{"compound": "TiO2:Mg (rutile, 1 Mg_Ti + 1 V_O in 8 f.u.)", "system": "lowest arrangement found, (110) film clamped to the lattice of SnO2, space group P1", "method": "PBEsol", "remark": "not checked against measurements; for one orientation of the dopants; the film keeps a shear from its dopants' order", "in-plane film strain due to the basal lattice mismatch (positive if tensile) [%]": 3.46, "in-plane film strain due to the mismatch in c (positive if tensile) [%]": 8.01}
{"compound": "TiO2:Al (rutile, 2 Al_Ti + 1 V_O in 8 f.u.)", "system": "lowest arrangement found, (110) film clamped to the lattice of IrO2, space group Cm", "method": "PBEsol", "remark": "not checked against measurements; the film keeps a shear from its dopants' order", "in-plane film strain due to the basal lattice mismatch (positive if tensile) [%]": -1.66, "in-plane film strain due to the mismatch in c (positive if tensile) [%]": 7.02}